Simulation summary

We ran r2SCAN+rVV10 on C9H9N3O6 (space group P-1) and found that its E_f is -0.30 eV per atom. When BaBi₅ (space group Cmmm, orthorhombic) is calculated with r2SCAN+rVV10, the E_f is -0.30 eV per atom. When ThCr2Si2-type Co₂P₂Sr is calculated with r2SCAN, the E_f is -0.85 eV per atom. We ran r2SCAN on Ti4NbIr3 (space group Pmmm) and found that its E_f is -0.78 eV per atom. We ran r2SCAN on MgSr (space group Pm3̄m, cubic) and found that its E_f is -0.05 eV per atom. When La₂Pd₂Sc (space group P4/mbm, tetragonal) is calculated with r2SCAN, the E_f is -0.66 eV per atom. We ran r2SCAN on Ni₄ScZn₈ (space group I4/mmm, tetragonal) and found that its E_f is -0.29 eV per atom. When Hf₂N₆Sc₃Ta (space group C2/m, monoclinic) is calculated with r2SCAN, the E_f is -1.98 eV per atom.